Computed values

HfPd6Cd (P4/mmm, no. 123), cell parameters taken from HfPd6In by GGA-PBEsol → lowest optical-branch frequency at the BZ center (negative for an imaginary mode) 94.20 cm⁻¹
AuZrPO5 (C2/c) by r²SCAN → lowest optical-branch frequency at the BZ center (negative for an imaginary mode) -149.8 cm⁻¹, mean electronic dielectric constant ε_∞ 3.967, zero-frequency electronic refractive index (directional average) 1.992
A15 Nb3Au, biaxial ε_∥ = +1%, (110) plane by HISS → lowest optical-branch frequency at the BZ center (negative for an imaginary mode) 70.76 cm⁻¹
Pb2ScNbO6 (Fm-3m), on the lattice of Pb2AlNbO6 by r²SCAN → lowest optical-branch frequency at the BZ center (negative for an imaginary mode) -189.4 cm⁻¹, mean electronic dielectric constant ε_∞ 6.423, zero-frequency electronic refractive index (directional average) 2.534, signed birefringence (n_ε − n_ω) 0.000
ScAgTe2 (P3m1) by GGA-PBEsol → lowest optical-branch frequency at the BZ center (negative for an imaginary mode) 57.86 cm⁻¹
Pd2Te (P63/mmc, no. 194) by r²SCAN → lowest optical-branch frequency at the BZ center (negative for an imaginary mode) 74.11 cm⁻¹
MgMoN2 (P63/mmc, no. 194), uniaxially strained by +1% along [0001] by r²SCAN → lowest optical-branch frequency at the BZ center (negative for an imaginary mode) 120.5 cm⁻¹, directionally averaged lattice thermal conductivity κ_L at 300 K 51.74 W/(m·K), κ_lat ⊥ c at 300 K 63.55 W/(m·K), c-axis phonon thermal conductivity κ_ph at T = 300 K 28.12 W/(m·K), isotopically pure lattice thermal conductivity κ_pure at 300 K, averaged over x, y and z 62.60 W/(m·K)
LaNi2Si (Pmmn, no. 59) by r²SCAN → lowest optical-branch frequency at the BZ center (negative for an imaginary mode) 64.09 cm⁻¹
NiAs-type AlAs (P63/mmc) by optB88-vdW → lowest optical-branch frequency at the BZ center (negative for an imaginary mode) 129.3 cm⁻¹
B2NP (R3m, no. 160), biaxial ε_∥ = +1.5%, (0001) plane by GGA-PBEsol → lowest optical-branch frequency at the BZ center (negative for an imaginary mode) 189.7 cm⁻¹
N (elemental nitrogen) (C2221, no. 20), under 3 GPa by HSE06+D3 (remark: doubtful: two programs disagree under rVV10) → lowest optical-branch frequency at the BZ center (negative for an imaginary mode) 57.43 cm⁻¹
Zn4S2SeTe (I-42m) by PET-MAD-S 1.6 (machine-learned potential) → lowest optical-branch frequency at the BZ center (negative for an imaginary mode) 79.72 cm⁻¹, directionally averaged lattice thermal conductivity κ_L at 300 K 14.14 W/(m·K), κ_lat ⊥ c at 300 K 14.81 W/(m·K), c-axis phonon thermal conductivity κ_ph at T = 300 K 12.79 W/(m·K), isotopically pure lattice thermal conductivity κ_pure at 300 K, averaged over x, y and z 14.78 W/(m·K)
CaY2F8 (C2/m, no. 12) by SevenNet-0 (machine-learned potential) → lowest optical-branch frequency at the BZ center (negative for an imaginary mode) 60.05 cm⁻¹
In2GaAsSb2 (P-4m2), at 6 GPa by r²SCAN → lowest optical-branch frequency at the BZ center (negative for an imaginary mode) 27.30 cm⁻¹
ZnMoO4 (I41/a) by rVV10 → lowest optical-branch frequency at the BZ center (negative for an imaginary mode) -41.35 cm⁻¹
LuHfSbO6 (P312, no. 149) by GGA-PBEsol → lowest optical-branch frequency at the BZ center (negative for an imaginary mode) 78.56 cm⁻¹, mean electronic dielectric constant ε_∞ 4.311, zero-frequency electronic refractive index (directional average) 2.076, signed birefringence (n_ε − n_ω) -0.186